Computed values

MgAl2O4 spinel (Fd-3m), C on O's site / HSE06 hybrid DFT (remark: this charge state isn't settled) / closest carbon–aluminum distance, charge state 0: 2.02 Å / off-center displacement of C (charge state 0): 0.09 Å / closest carbon–aluminum distance, charge state -1: 1.94 Å / off-center displacement of C (charge state -1): 0.05 Å / closest carbon–aluminum distance, charge state -2: 1.89 Å / off-center displacement of C (charge state -2): 0.09 Å